Calculated properties

At the SevenNet-0 (machine-learned potential) level, Y3IrCuNiAl3 (No. 190) shows a modulus of rigidity (Hill average) of 22.19 GPa, a Hill-averaged Young's modulus of 61.71 GPa, a highest Γ-point phonon frequency of the simulation cell of 295.4 cm⁻¹, a configurational energy (P-6 ordering taken as zero) of 3.078 meV per atom, a VRH Poisson's ratio of 0.390 and a polycrystalline longitudinal sound velocity of 4.395 km/s. At the PET-OMat-S (machine-learned potential) level, YHf4Ni5 (No. 123) shows a modulus of rigidity (Hill average) of 37.30 GPa, a Hill-averaged Young's modulus of 102.0 GPa, an elastic stiffness constant C11 of 170.3 GPa, an elastic stiffness constant C12 of 105.1 GPa, an elastic stiffness constant C13 of 105.2 GPa and an elastic stiffness constant C33 of 177.1 GPa. At the DFT (PBEsol) level, AgSc2AsSe2 (No. 119) (constrained to the AgIn2AsSe2 lattice) shows a modulus of rigidity (Hill average) of 7.85 GPa, a Hill-averaged Young's modulus of 22.39 GPa, an elastic stiffness constant C11 of 67.85 GPa, an elastic stiffness constant C12 of 39.57 GPa and an elastic stiffness constant C13 of 45.24 GPa. At the MACE-MPA-0 (machine-learned potential) level, Sr4ZnSi3 (No. 25) shows a modulus of rigidity (Hill average) of 24.83 GPa, a Hill-averaged Young's modulus of 61.69 GPa, a VRH Poisson's ratio of 0.242, a polycrystalline longitudinal sound velocity of 4.485 km/s, a transverse acoustic velocity v_T in polycrystalline form of 2.615 km/s and a Debye temperature from elastic wave velocities of 282.4 K. At the PET-OMAD-S (machine-learned potential) level, Sr10N4SeS3 (No. 1) shows a modulus of rigidity (Hill average) of 25.45 GPa, a Hill-averaged Young's modulus of 65.16 GPa, a VRH Poisson's ratio of 0.280, a polycrystalline longitudinal sound velocity of 4.494 km/s, a transverse acoustic velocity v_T in polycrystalline form of 2.484 km/s and a Debye temperature from elastic wave velocities of 282.7 K. At the PET-OMat-S (machine-learned potential) level, ScAgCu4 (No. 216) shows a modulus of rigidity (Hill average) of 41.17 GPa, a Hill-averaged Young's modulus of 109.6 GPa, an elastic stiffness constant C11 of 158.8 GPa, an elastic stiffness constant C12 of 83.27 GPa, an elastic stiffness constant C44 of 43.61 GPa and a VRH Poisson's ratio of 0.332. According to PET-OMAD-S (machine-learned potential), V3W4 (R-3) has a modulus of rigidity (Hill average) of 74.49 GPa, a Hill-averaged Young's modulus of 202.8 GPa, an elastic stiffness constant C11 of 339.3 GPa, an elastic stiffness constant C12 of 191.8 GPa, an elastic stiffness constant C13 of 199.4 GPa and an elastic stiffness constant C33 of 334.2 GPa. At the PET-OMAD-S (machine-learned potential) level, Pt5AlGe (No. 123) (constrained to the Pt5InGe lattice) shows a modulus of rigidity (Hill average) of 62.76 GPa, a Hill-averaged Young's modulus of 167.1 GPa, an elastic stiffness constant C11 of 227.8 GPa, an elastic stiffness constant C12 of 139.1 GPa, an elastic stiffness constant C13 of 131.0 GPa and an elastic stiffness constant C33 of 225.5 GPa. According to r2SCAN meta-GGA, CaAgAs (No. 186) has a modulus of rigidity (Hill average) of 31.58 GPa, a Hill-averaged Young's modulus of 79.70 GPa, an elastic stiffness constant C11 of 136.5 GPa, an elastic stiffness constant C12 of 66.38 GPa and an elastic stiffness constant C13 of 28.97 GPa. At the PET-OMat-S (machine-learned potential) level, CdHg3STe3 (No. 38) shows a modulus of rigidity (Hill average) of 12.66 GPa, a Hill-averaged Young's modulus of 33.99 GPa, a VRH Poisson's ratio of 0.342, a polycrystalline longitudinal sound velocity of 2.778 km/s, a transverse acoustic velocity v_T in polycrystalline form of 1.360 km/s and a Debye temperature from elastic wave velocities of 140.1 K. According to WC, Cu2HgSiSe4 (No. 121) has a modulus of rigidity (Hill average) of 21.03 GPa, a Hill-averaged Young's modulus of 57.73 GPa, an elastic stiffness constant C11 of 96.56 GPa, an elastic stiffness constant C12 of 69.50 GPa, an elastic stiffness constant C13 of 66.86 GPa and an elastic stiffness constant C33 of 83.84 GPa. According to PET-OMAD-S (machine-learned potential), Ag7Ga (Fmmm) has a modulus of rigidity (Hill average) of 31.31 GPa, a Hill-averaged Young's modulus of 85.77 GPa, a VRH Poisson's ratio of 0.370, a polycrystalline longitudinal sound velocity of 3.818 km/s, a transverse acoustic velocity v_T in polycrystalline form of 1.736 km/s and a Debye temperature from elastic wave velocities of 229.0 K. According to PET-OMAD-S (machine-learned potential), HfHgS2 (No. 166) has a modulus of rigidity (Hill average) of 15.79 GPa, a Hill-averaged Young's modulus of 39.05 GPa, an elastic stiffness constant C11 of 92.98 GPa, an elastic stiffness constant C12 of 16.86 GPa, an elastic stiffness constant C13 of 2.57 GPa and an elastic stiffness constant C33 of 29.93 GPa. At the PET-OMat-S (machine-learned potential) level, In3Al2As5 (No. 12) shows a modulus of rigidity (Hill average) of 27.12 GPa, a Hill-averaged Young's modulus of 71.14 GPa, a VRH Poisson's ratio of 0.311, a polycrystalline longitudinal sound velocity of 4.097 km/s, a transverse acoustic velocity v_T in polycrystalline form of 2.143 km/s and a Debye temperature from elastic wave velocities of 255.8 K. According to PET-OMAD-S (machine-learned potential), InNbPt2 (P4/mmm) has a modulus of rigidity (Hill average) of 50.24 GPa, a Hill-averaged Young's modulus of 137.3 GPa, an elastic stiffness constant C11 of 217.6 GPa, an elastic stiffness constant C12 of 135.5 GPa, an elastic stiffness constant C13 of 150.2 GPa and an elastic stiffness constant C33 of 245.4 GPa. According to MACE-MPA-0 (machine-learned potential), Y3Co2Si3 (No. 12) has a modulus of rigidity (Hill average) of 33.60 GPa, a Hill-averaged Young's modulus of 88.77 GPa, a VRH Poisson's ratio of 0.321, a polycrystalline longitudinal sound velocity of 4.968 km/s, a transverse acoustic velocity v_T in polycrystalline form of 2.551 km/s and a Debye temperature from elastic wave velocities of 319.6 K. According to SevenNet-l3i5 (machine-learned potential), NbMoCo10 (R-3) has a modulus of rigidity (Hill average) of 61.49 GPa, a Hill-averaged Young's modulus of 167.4 GPa, an elastic stiffness constant C11 of 289.4 GPa, an elastic stiffness constant C12 of 190.4 GPa, an elastic stiffness constant C13 of 126.9 GPa and an elastic stiffness constant C33 of 338.8 GPa. According to SevenNet-l3i5 (machine-learned potential), MoRh5 (Cmmm) has a modulus of rigidity (Hill average) of 86.28 GPa, a Hill-averaged Young's modulus of 232.2 GPa, a VRH Poisson's ratio of 0.346, a polycrystalline longitudinal sound velocity of 5.600 km/s, a transverse acoustic velocity v_T in polycrystalline form of 2.720 km/s and a Debye temperature from elastic wave velocities of 373.2 K. At the r2SCAN meta-GGA level, davemaoite (CaSiO3) (No. 221) shows a modulus of rigidity (Hill average) of 170.8 GPa, a Hill-averaged Young's modulus of 415.4 GPa, an elastic stiffness constant C11 of 391.1 GPa, an elastic stiffness constant C12 of 169.8 GPa and an elastic stiffness constant C44 of 228.6 GPa. According to MACE-MPA-0 (machine-learned potential), Nb3Ru5Ni4 (No. 47) has a modulus of rigidity (Hill average) of 101.6 GPa, a Hill-averaged Young's modulus of 268.3 GPa, a VRH Poisson's ratio of 0.320, a polycrystalline longitudinal sound velocity of 6.137 km/s, a transverse acoustic velocity v_T in polycrystalline form of 3.159 km/s and a Debye temperature from elastic wave velocities of 438.6 K. At the PET-OMAD-S+D3(BJ) (machine-learned potential) level, CdHgZn4S6 (P3m1) shows a modulus of rigidity (Hill average) of 24.76 GPa, a Hill-averaged Young's modulus of 66.74 GPa, an elastic stiffness constant C11 of 102.6 GPa, an elastic stiffness constant C12 of 56.37 GPa, an elastic stiffness constant C13 of 50.94 GPa and an elastic stiffness constant C33 of 141.2 GPa. According to MACE-MPA-0 (machine-learned potential), Ti4Mn2Ir4NiPtAl4 (No. 121) has a modulus of rigidity (Hill average) of 60.66 GPa, a Hill-averaged Young's modulus of 163.4 GPa, an elastic stiffness constant C11 of 277.8 GPa, an elastic stiffness constant C12 of 140.4 GPa, an elastic stiffness constant C13 of 169.5 GPa and an elastic stiffness constant C33 of 167.9 GPa. According to MACE-MPA-0 (machine-learned potential), NaBiHf2O6 (C2/m) has a modulus of rigidity (Hill average) of 32.18 GPa, a Hill-averaged Young's modulus of 82.93 GPa, a VRH Poisson's ratio of 0.288, a polycrystalline longitudinal sound velocity of 4.093 km/s, a transverse acoustic velocity v_T in polycrystalline form of 2.232 km/s and a Debye temperature from elastic wave velocities of 284.9 K. According to BEEF-vdW, CuTlSe2 (No. 115) has a modulus of rigidity (Hill average) of 15.39 GPa, a Hill-averaged Young's modulus of 41.06 GPa, an elastic stiffness constant C11 of 66.29 GPa, an elastic stiffness constant C12 of 22.96 GPa, an elastic stiffness constant C13 of 35.05 GPa and an elastic stiffness constant C33 of 52.01 GPa.